| crystal | system | method | remark | ΔBE(Al 2p3/2) vs. the substrate peak [eV] |
|---|---|---|---|---|
| am-Al2O3 with a surface F concentration of 7.2 at./nm² | surface Al atom (bonded to 4 O and F; 6.3 Å below the adsorbate-free surface's top heavy atom) beside reacted AlMe3 (split into C2H6Al (on F) and CH3 (on Al)), adsorbate coverage of 0.90 per nm² | HSE06 ΔSCF on r2SCAN+rVV10 geometries | its lab check passed, but had no case like this; one small patch, and a learned potential made the glass; the surface is metastable, as it has a lower form; other products may be lower | -0.45 |